Q: What does a fit to the RPA's screening (on r2SCAN's bands) give for Cd5OS4 [I-4m2, #119]?
A: The range-separation parameter is 1.23 Å⁻¹.

Q: What does a fit to the RPA's screening (on r2SCAN's bands) give for the zinc indium sulfide Zn5In2S8 [I-4m2, #119]?
A: The range-separation parameter is 1.26 Å⁻¹.